Simulation summary

Compound  Symmetry  System  expt.  Functional  Remark  Result
zinc-blende aluminium arsenide  F-43m  -0.8% biaxial strain in the (111) plane  -  r²SCAN  -  directional harmonic mean hole mass ⟨1/m_h*⟩⁻¹ 0.272 m₀; ΔE vs. the undeformed cell 1.619 meV/atom; avg. in-plane stress (+ = tension) -1.428 GPa
tetragonal ordered AlP₀.₅Sb₀.₅  P-4m2  at 4 GPa  -  GGA-PBE  -  directional harmonic mean hole mass ⟨1/m_h*⟩⁻¹ 0.252 m₀
delafossite copper(I) gallium oxide  -  +3.6% uniaxial strain along [0001]  -  GGA-PBEsol  doubtful  directional harmonic mean hole mass ⟨1/m_h*⟩⁻¹ 0.989 m₀
3C-SiC  F-43m  +4.5% biaxial strain in the (110) plane, other dimensions held  unstrained SiC (3C, F-43m): hole mass 0.45 m_e  RPBE  -  directional harmonic mean hole mass ⟨1/m_h*⟩⁻¹ 0.479 m₀; ΔE vs. the undeformed cell 66.73 meV/atom; avg. in-plane stress (+ = tension) 20.39 GPa